When a lead dopant on an indium site in zincblende indium phosphide (+1 charge state, 1 × 10²⁰ defects per cm³, excluding phonon scattering by free carriers) is calculated with PBEsol (partly with r2SCAN force constants) + T-matrix and Boltzmann transport (remark: the same calculation in r2SCAN missed its lab check on dopants that give free carriers; the defect's scattering is probably a little low), the lattice thermal conductivity κ_L at 200 K is 35.5 W m-1 K-1, the lattice thermal conductivity κ_L at 400 K is 19.0 W m-1 K-1 and the lattice thermal conductivity κ_L at 600 K is 12.5 W m-1 K-1. We ran r2SCAN-D4//ωB97X-D3(BJ) on the gas-phase reaction Al(CH3)3 + Si(OH)2(OSiH3)2 → Al(OSi(OH)(OSiH3)2)(CH3)2 + CH4 (second reactant: a molecular model of a geminal silanol; surface modeled: silica) (remark: not checked against measurements; the new group bends back onto the metal, which a surface may not allow) and found that its enthalpy of reaction at 298 K is -184.7 kJ/mol. We ran optB88-vdW//r2SCAN+rVV10 on the reaction HfCp(NMe2)3 → C11H22HfN3* + H* (by C-H scission; HfCp(NMe2)3 = (cyclopentadienyl)tris(dimethylamido)hafnium) at a full inhibitor layer of iodoethane (bound by EtI → C2H4* + I* + ½ H2; 2.5 per nm²) on bare Ru(0001) (1.57 nm² cell) (remark: not checked against measurements; an unconfirmed saddle) and found that its energy of the transition state with respect to the separated reactants is -0.14 eV, its barrier height measured from the adsorbed state is 0.86 eV and its inhibitor-induced shift in transition-state energy (inhibited minus uninhibited surface, each at its best site) is 2.04 eV. When the abstraction reaction CuI(g) + SiH3(g) → Cu(g) + SiH3I(g) is calculated with transition-state theory with Eckart tunneling on ωB97M-V//ωB97X-D3(BJ) (remark: not checked against measurements; overstated, as the saddle lies below the reactants), the log10 of the high-pressure-limit rate constant (cm³ molecule⁻¹ s⁻¹) at 100 °C is -9.4, the log10 of the high-pressure-limit rate constant (cm³ molecule⁻¹ s⁻¹) at 200 °C is -9.4, the log10 of the high-pressure-limit rate constant (cm³ molecule⁻¹ s⁻¹) at 300 °C is -9.6 and the log10 of the high-pressure-limit rate constant (cm³ molecule⁻¹ s⁻¹) at 400 °C is -9.9. When the reaction Ni(C2H4)(CO)(g) + e⁻ → Ni(CO)⁻(g) + C2H4⁺(g) + e⁻ is calculated with PBE0-D3(BJ)//ωB97X-D3(BJ) (remark: not checked against measurements), the thermochemical threshold E_th(0 K) is 11.32 eV. We ran DFT-r2SCAN on the coherent twin boundary with (111) as the twin plane in germanium [Fd-3m] (3% tensile strain normal to the plane, including the work done against the constant normal stress) and found that its expansion normal to the fault plane is 0.003 Å. We ran LAK on r2SCAN geometries on an In atom (bonded to 5 O at 2.10 to 2.20 Å) in InGaZnO4 (amorphous, quench rate = 270 K/ps) (sample 1, generated by quenching, no defect introduced) (remark: such values missed their lab check, which had only other elements; a learned potential made the glass) and found that its ¹¹⁵In quadrupolar coupling constant C_Q is 231 MHz. We ran HSE06 ΔSCF on r2SCAN geometries on an O atom (of a hydroxyl; neighbours Ga at 2.01 Å (which has 5 O), Ga at 2.07 Å (5 O); H at 0.974 Å; 0.97 Å from the defect) at interstitial H (charge +1; as a hydroxyl; nearest metals Ga at 2.5 Å, Ga at 2.6 Å, Ga at 2.6 Å, Ga at 3.2 Å and Ga at 3.3 Å) in amorphous Ga2O3 (remark: a learned potential made the glass; without the cell's charged background, about 0.2 eV higher per unit of positive charge) and found that its O 1s chemical shift in binding energy, referenced to the average of all O sites in the defect-free film is 1.19 eV. We ran r2SCAN+rVV10 on the reaction [C6H6N]* + Ru(tmm)(CO)3 → [C6H6N]Ru(tmm)(CO)2* + CO (Ru(tmm)(CO)3 = tricarbonyl(trimethylenemethane)ruthenium) at a full inhibitor layer of aniline (bound by aniline + OH* → C6H6N* + H2O; 3.9 per nm²) on amorphous Ta2O5 with 4.7 OH per nm² (1.27 nm² cell) (remark: one patch of a glass that a learned potential made; the slab has a lower form) and found that its Bader net atomic charge of the reacting N at the saddle point is -1.26 e, its Bader net atomic charge of the reacting Ru at the saddle point is 0.89 e and its Bader net atomic charge of the reacting C at the saddle point is 1.18 e. We ran LAK on r2SCAN geometries on an O atom (bonded to 3 In and 1 Zn at 2.10 to 2.19 Å) in amorphous indium gallium zinc oxide with an atomic ratio of In:Ga:Zn = 3:1:2 (sample 3, generated by quenching, no defect introduced) (remark: such values missed their lab check; a learned potential made the glass) and found that its nuclear quadrupole coupling constant C_Q of ¹⁷O is -1.20 MHz. When a near-interface trivalent carbon defect (C in place of a top-layer Si, bound to three C) in model 4 of the polar-face SiO2/4H-SiC stack (0.9 Å into the 4H-SiC from interface 1, the Si face, (0001), of 4H-SiC against SiO2, total charge 0, reaction: C-H → bare C + H on a nearby anion) is calculated with HSE06 + transition-state theory with a kT/h prefactor (remark: one path at one site in one model; this method missed its lab check), the log10 of the ZPE-corrected forward rate constant in s⁻¹ at 125 °C is -37.7 and the log10 of the ZPE-corrected forward rate constant in s⁻¹ at 400 °C is -16.8. We ran DFT-HSE06 on a cadmium dopant on a hafnium site in monoclinic hafnium oxide (charge-state-specific ground-state geometry) (remark: not checked against measurements) and found that its lowest of the three principal elastic dipole components, charge -2, Fermi level pinned to the VBM (positive = lattice dilation) is 6.3 eV, its intermediate principal component of the defect elastic dipole in charge state -2, Fermi energy at the valence-band maximum, positive for a defect that expands the host is 9.5 eV and its largest eigenvalue of the defect force-dipole tensor at charge -2, with the Fermi level at the valence band edge (positive when the defect expands the lattice) is 16.8 eV. We ran LAK on r2SCAN geometries on an O vacancy (charge +1; the missing O was bonded to 3 In; nearest metals In at 2.1 Å, In at 2.4 Å, In at 3.2 Å, In at 3.3 Å and Ga at 3.5 Å) in amorphous indium gallium zinc oxide with an atomic ratio of In:Ga:Zn = 3:2:1 (remark: not checked against measurements; a learned potential made the glass; it may ionize in a larger cell; this form is never the stable one in HSE06) and found that its second-moment width √M_2 of the full In, Ga and H ESR hyperfine envelope is 244.7 mT, its square root of the second central moment of the full EPR spectrum due to In, Ga and H hyperfine interactions without the nucleus contributing most is 79.0 mT and its spin-density participation ratio normalised to a cell of about 170 atoms is 0.108. When anatase TiO2 with 1 V for Ti and 1 N for O in 8 formula units (lowest arrangement found, stress-free, space group Cm, the ideal anatase cell's axes a ≤ b) is calculated with DFT (LDA) (remark: the same calculation in PBEsol on the r2SCAN+rVV10 structure missed its lab check), the ε_∞,aa is 7.28, the bb component of the electronic dielectric tensor is 7.16 and the optical permittivity ε_∞ along c is 6.65. We ran LAK + Boltzmann transport with a constant relaxation time on SrCu4As2 [R-3m] (after r2SCAN structural relaxation) (remark: the same calculation in r2SCAN missed its lab check on Hall coefficients for a constant mean free path) and found that its 295 K ordinary Hall coeff. (low field, B along a, − for electrons, + for holes) is -9.88 ×10⁻¹⁰ m³/C, its ordinary Hall resistivity per unit field ρ_H/B at 295 K for weak B along c (negative for electron-like conduction) is 16.0 ×10⁻¹⁰ m³/C and its ordinary R_H at 295 K (low-field limit, directional average, negative if electron-like) is -1.25 ×10⁻¹⁰ m³/C. We ran DFT-HSE06 on calcium- and silicon-codoped wurtzite GaN, with 12.5% and 12.5% of cation sites occupied, respectively (zero stress, single Ga36Ca6Si6N48 SQS, monodomain state) (remark: not checked against measurements) and found that its elastic stiffness C11 is 300 GPa, its elastic stiffness C12 is 125 GPa, its elastic stiffness C13 is 101 GPa, its elastic stiffness C33 is 320 GPa and its elastic stiffness C44 is 84 GPa.